Computed values

intermetallic RhCo2Pt in P4/mmm, neutral V_Pt defect, 32-atom simulation cell
functional: r2SCAN
mean outward shift of the defect site's first shell of neighbours: -0.057 Å
largest shift of a host atom: 0.059 Å

intermetallic Ti4Nb3Pd in Pmmm, neutral V_Nb defect (8-fold site), 32-atom simulation cell
functional: r2SCAN
mean outward shift of the defect site's first shell of neighbours: -0.140 Å
largest shift of a host atom: 0.256 Å